| Crystal | Symmetry | Theory | Theoretical band gap [eV] |
|---|---|---|---|
| InGaAl₁₀As₁₂ | Amm2 | r2SCAN+rVV10 | 1.7 |